| Formula | Case | Theory | Remark | BE(O 1s) relative to E$_{vac}$ of the surface prior to adsorption (single-line experimental calibration) [eV] | E$_B$(O 1s) − E$_B$(substrate O 1s) [eV] | Initial-state part of BE(O 1s) − BE(substrate O 1s) [eV] | O 1s final-state shift vs. the substrate line [eV] |
|---|---|---|---|---|---|---|---|
| (101) surface of α-cristobalite SiO$_2$ with a single-silanol density of 4.9 nm⁻² | surface O atom (bonded to Si, and to Hf of the adsorbate; 0.3 Å below the adsorbate-free surface's top heavy atom) beside the adsorbed product of the step O-HfBr3* + H2O → O-HfBr2(OH)* + HBr (earlier: HfBr4 binds at O-H and loses Br as HBr), adsorbate coverage of 0.61 per nm² | r²SCAN ΔSCF on r²SCAN+rVV10 geometries | its lab check passed, but had no case like this; the product may have lower forms | 537.01 | -0.96 | -0.35 | -0.61 |